Simulation summary

Pca2₁ ZrO₂ with 3.12% Mg on cation sites, compensated by vacancies on 1.56% of O sites, (001) film, +2% biaxial strain, Zr₃₁MgO₆₃ SQS cell, homogeneous polarization switching via the tetragonal phase by r2SCAN (remark: not checked against measurements; the tetragonal structure is no minimum here, so the path may pass by others) => end-point energy difference of the switching path (final minus initial) at fixed dopant arrangement 7.9 meV per formula unit, Ps = ΔP/2 along the c axis 38.8 μC/cm²
HfO₂:Si (Pca2₁, Si on 6.25% of cation sites), uniform switching with polar-spacer interchange, (111) film, ε_biax = -1%, one quasirandom Hf₃₀Si₂O₆₄ cell by r2SCAN+rVV10 (remark: not checked against measurements) => end-point energy difference of the switching path (final minus initial) at fixed dopant arrangement 0.0 meV per formula unit, Ps = ΔP/2 along the c axis 38.4 μC/cm², out-of-plane spontaneous polarization 22.8 μC/cm²
cation–anion codoped Pca2₁ Hf₀.₅Zr₀.₅O₂ (Ta on 6.25% of cation sites, N on 3.12% of anion sites), zero stress, single Hf₁₅Zr₁₅Ta₂O₆₂N₂ SQS cell, homogeneous polarization switching with polar and spacer layers interchanged by PBEsol (remark: not checked against measurements) => end-point energy difference of the switching path (final minus initial) at fixed dopant arrangement 16.6 meV per formula unit, Ps = ΔP/2 along the c axis 54.6 μC/cm²